Simulation summary

[a mean-field microkinetic model on rev-vdW-DF2 (worse than guessing on published processes)] thermally driven ALD of Pt on Pt(111) with platinum 2,4-pentanedionate, Pt(C5H7O2)2, followed by O2, doses: 10 Pa for 2 s then 100 Pa for 10 s, with 5 s purges, acac: acetylacetonate (remark: this model missed its lab check; the model has no sink for the precursor's carbon, so any that stays limits growth; the precursor may go on decomposing, so the real window may end far lower; the film may be impure): T_low of the atomic layer deposition window, scanned from 50 to 400 °C = 250 °C
[a mean-field microkinetic model on rev-vdW-DF2 (worse than guessing on published processes)] two-step (AB) thermal ALD of Ni on single-crystal Ni(111), A = Ni(CO)4, B = O3, doses: 10 Pa for 2 s then 100 Pa for 10 s, with 5 s purges (remark: this model missed its lab check; the growth of metal is probably false, as such processes give oxides; may miss an oxide, with no Hubbard U; the model has no sink for the precursor's carbon, so any that stays limits growth; saturation is unsure, as dense layers rebuild the surface; rests on which adsorbates are assumed to crowd each other; the film may be impure): T_low of the atomic layer deposition window, scanned from 50 to 400 °C = 50 °C